DFT results

| Crystal | Case | Theory | Remark | Reaction energy with each species adsorbed separately [eV] |
|---|---|---|---|---|
| MoOF2* → MoF2* + O* on Mo(111) | - | RPBE//rev-vdW-DF2 | this method puts whole depositions too far uphill | 0.20 |
| CCHCHCHC(C)CHC* → CCHC(C)CHCHCC* + H* on Ru(0001) precovered with 3.9 CO/nm² | supercell area of 1.02 nm² | r2SCAN+rVV10//rev-vdW-DF2 | not checked against measurements | 0.52 |